1. monoclinic HfO2 [P21/c], S on O's site next to interstitial Cu, in its lowest form at each charge: hybrid DFT (HSE06) (remark: not checked against measurements) relaxation volume in charge state +2 with the Fermi level at the valence band maximum 12.3 Å³, relaxation volume ΔV_rel of the +2 charge state, Fermi energy at the conduction band edge 12.4 Å³